formula, symmetry, system, functional, remark, result
gaseous AlMe(NH3), -, name: ammine(methyl)aluminium, G0W0@ωB97X-D3(BJ)//ωB97X-D3(BJ), -, "binding energy of occupied level 1 (counted from the highest, with levels of like energy grouped) 6.6 eV"
transition state of the gas-phase abstraction Rh(EtCp)(cod) + H → Rh(cyclo[C(CH2CH2)CHCHCHCH])(cod) + H2, -, "doublet path; cod: 1,5-cyclooctadiene", ωB97X-D3(BJ), -, C-H distance (breaking bond) 1.39 Å; C-H Mayer bond order (breaking bond) 0.44; H-H distance (forming bond) 0.93 Å; H-H Mayer bond order (forming bond) 0.55
Ga3AlP4, P-43m, "Er on Ga's site, an ordered alloy", DD-RSH-CAM, -, "distance from the Er atom to its nearest neighbour, P (charge 0) 2.63 Å; displacement of the Er atom from the lattice site (charge 0) 0.04 Å"
GaSb (F-43m) with Se on 6.25% of the Sb sites (1.1×10²¹ cm⁻³), -, "periodic array of neutral dopants, at the undoped r2SCAN+rVV10 lattice, no spin-orbit coupling", r²SCAN, not checked against measurements, number of free electrons per dopant 1
a free-standing (010) film of 8 cation layers cut from non-polar orthorhombic (Pbcn) ZrO2, -, "indexed on a 5.0 × 5.6 × 5.2 Å cell, bare", HSE06 on r2SCAN+rVV10 geometries, not checked against measurements; the Pbcn crystal isn't quite a minimum; it may have no barrier to the lower form; only metastable, surface energy (mean of both faces) 2.42 J/m²; energy relative to the bulk monoclinic (P21/c) phase 605.3 meV per cation
amorphous Ga-Zn oxide (Ga:Zn = 5:1), -, "O atom (bonded to 3 Ga at 1.83 to 1.90 Å), defect-free, quenched sample 6", r2SCAN with semicore states, such values missed their lab check; a learned potential made the glass, quadrupole coupling C_Q of ¹⁷O 6.63 MHz
IrO2, P42/mnm, "B trapped at a vacancy of Ir, B next to 3 O, including the vacancy's formation, B taken from α-rhombohedral B, removed Ir referred to the pure element", RPBE on rescaled r2SCAN geometries, not checked against measurements, solution energy (without zero-point energy) -1.84 eV
IrAl3, "P63/mmc, no. 194", "(11-20) surface, Na3As-type structure, 17.1 Å slab, relaxed in the 1×1 cell, cut between atomic planes 2.13 Å apart, with Ir and Al outermost on both sides, for the Al atom 2.19 Å below the outermost atom", r²SCAN, -, outward displacement from the bulk site 0.09 Å; lateral displacement from the bulk site 0.00 Å; Bader charge 1.90 e; shortest Al-Ir distance 2.554 Å
amorphous In-Ga-Zn oxide (In:Ga:Zn = 2:1:2), -, "O atom (bonded to 2 In, 1 Ga and 1 Zn; 2.79 Å from the defect) at an O vacancy holding two H (charge 0; as two H on metals; the missing O was bonded to 2 In and 1 Zn; nearest metals Zn at 2.0 Å, In at 2.1 Å, Zn at 2.9 Å, In at 3.1 Å and Zn at 3.4 Å)", r²SCAN, not checked against measurements; a learned potential made the glass; includes a lasting rearrangement of the glass; with the core hole its sign may differ, initial-state O 1s binding-energy shift (relative to its element's mean in the defect-free film) 0.39 eV; initial-state O 1s binding-energy shift (relative to the same atom without the defect) 0.34 eV
β-Ga2O3, "C2/m, no. 12", "defect pair of Si at the Ga position and Li at the Ga position (Si_Ga–Li_Ga), charge 0, spin 1/2, on the Ga site with 4 O at a mean 1.84 Å and the Ga site with 4 O at a mean 1.84 Å, about C1 symmetry, nucleus: Si with 4 O at 1.60 to 1.67 Å, part of the defect, 4.64 Å from the atom with the most spin", r2SCAN on HSE06 geometries, -, net spin on the atom (in its Voronoi cell) 0.000 electrons
gas-phase dissociative ionization e⁻ + MgCl(NEtMe) → MgCl⁺ + NEtMe + 2 e⁻, -, -, CCSD(T)//ωB97X-D3(BJ), not checked against measurements, thermochemical threshold energy at 0 K 10.73 eV
hydroxylated α-Al2O3(0001) with 15.3 bridging OH per nm², -, "reaction O-H* + Zr(OMe)4 → O-Zr(OMe)3* + MeOH (first ligand exchange), 1.37 nm² cell", r2SCAN+rVV10, so low a frequency is only rough, lower bound on the transition state's imaginary frequency 112 cm-1